Calculated properties

Calculations on an O vacancy with added H near the interface of amorphous ZrO2 on amorphous Al2O3 (0.1 Å into the amorphous Al2O3 from interface 1) with DFT-r2SCAN (remark: one site in one model; includes a wider rearrangement of the stack; a lower structure may be missing; the passivant doesn't stay bonded at the defect; its depth differs with its charge; not checked against measurements) yield a binding energy (positive if bound) relative to interstitial H 4.7 Å into the amorphous Al2O3 (Fermi level at the VBM of amorphous ZrO2) of 0.40 eV.